Computed values

sapphire (alumina), (Mg_Al + N_O) complex, charge 0, spin 1, about C1 symmetry, nucleus: Al with 5 O at 1.84 to 1.97 Å and 1 N at 1.91 Å, 1.91 Å from the atom with the most spin by DD-PBE0 on HSE06 geometries → ²⁷Al CQ -3.82 MHz, integrated spin magnetization in the atom's Voronoi volume -0.003 electrons
2H-aluminum nitride, (Hf_Al + Sc_Al) complex, charge 0, spin 1/2, about C1 symmetry, nucleus: Al with 4 N at 1.84 to 1.91 Å, 3.14 Å from the atom with the most spin by r2SCAN on HSE06 geometries → ²⁷Al CQ 3.10 MHz, integrated spin magnetization in the atom's Voronoi volume 0.005 electrons